Calculated properties

- trigonal In2NAs (11-20) [P3m1], 5.8 Å film: PBE+D3(BJ) CBM depth below vacuum 4.6 eV